rev-vdW-DF2//r2SCAN+rVV10 run on IrO2(110) at zero adsorbate coverage, etch step CF4(g) → CF3 (on 1 Ir and 1 O) + F (on 1 Ir) (CF4 breaking its C-F bond), cell area 1.20 nm² (remark: not checked against measurements; its electronic state is in doubt) finished: reaction energy (from the separated reactants to the product) = -1.85 eV
rev-vdW-DF2//r2SCAN+rVV10 run on α-cristobalite SiO2(101) with 4.9 Q3 silanols per nm², etch step (*NH)(*O)2SiF + H(g) → (*O)2SiHF + *NH• (H• breaking the Si-N back bond, from the Si side; NH in place of one of the site's O neighbours), cell area 1.63 nm² (remark: not checked against measurements; the product is barely a minimum) finished: reaction energy (from the separated reactants to the product) = 1.45 eV
PBEsol + dilute-defect thermodynamics run on vanadium trialuminide (space group I4/mmm), D0_22 structure, 0.2 at.% excess Al (remark: the same calculation in r2SCAN missed its lab check on diffusion in compounds; a lower path may exist) finished: effective activation energy at 300 °C of diffusion by the V interstitial, formation plus migration (in the basal plane) = 7.09 eV
PBE0-D3(BJ) run on the gas-phase reaction SeH(SiMe3) → SeH + SiMe3 finished: Se-Si distance to the leaving ligand in the reactant = 2.299 Å, total Wiberg-Mayer bond order to the leaving ligand = 0.93, relaxed force constant of the bond that breaks = 186 N/m, Bader charge on the leaving ligand in the reactant = 0.66 e, electronic dissociation energy to unrelaxed fragments = 356 kJ/mol
PBE0-D3(BJ)//ωB97X-D3(BJ) run on dissociative (e,2e) ionization of gas-phase SnH3(NCO) to NCO⁺ and neutral SnH3 (remark: not checked against measurements) finished: thermochemical threshold energy at 0 K = 15.55 eV
ωB97X-D3(BJ) run on gas-phase oxidative addition Ir(MeCp) + Si2H6 → Ir(MeCp)(SiH3)2 finished: Hirshfeld charge on the Ir in the first reactant = 0.03 e, Si-Si distance (reacting bond in the second reactant) = 2.33 Å, Si-Si Mayer bond order (reacting bond in the second reactant) = 0.95, Hirshfeld charge on the Si at the reaction site in the second reactant = 0.2 e
HSE06 (relaxed in HSE06) run on interstitial F in a non-crystalline In-Ga-Zn mixed oxide (In:Ga:Zn = 2:1:1 by moles of metal), site where it relaxes to a fluoride ion in the -1 charge state, F coordinated to Zn (2.02 Å) and In (2.13 Å), Fermi level at the CBM, relative to ½F2 (remark: a learned potential made the glass; not checked against measurements; one site in one model; includes a lasting rearrangement of the glass) finished: formation energy (charge -1) = -2.80 eV
HSE06 on r2SCAN+rVV10 geometries run on In-substituted wurtzite Ga0.75Sc0.25N (12.5% cation-site substitution), no applied stress, one SQS realization with cell contents Ga30Sc12In6N48 (remark: this method missed its lab check) finished: calculated band gap (counting any defect levels) = 3.21 eV